initially bare cubic TaN(100), then modified (N replaced by O: 2.6 per nm²), recoil ejection of O from the surface, T = 0 K, cell area A = 0.77 nm², outward recoil ⊥ surface, outermost O bound to 1 surface Ta; r2SCAN molecular dynamics (remark: not checked against measurements); estimated residual outward kinetic energy of O after escape, for a recoil energy of 12.59 eV: 3.89 eV